Calculated properties

[Cu(C6H12NO4)(H2O)2]⁺(aq), distorted octahedral, doublet, ligand bound by 2 alcohol OH, 1 amine N and 1 carboxyl O, protonated at coordinated alcohol O ×2; ligand, in any protonation state: bicinate / ωB97M-V/SMD//B3LYP-D4 with no outer waters / q_IAO(Cu) 1.38 e / intrinsic atomic orbital charge on the bicinate ligand -0.57 e / ⟨q_IAO⟩ of the H₂O ligands 0.09 e / IAO partial charge of the most positively charged hydrogen atom 0.439 e / spin density condensed to the copper atom 0.73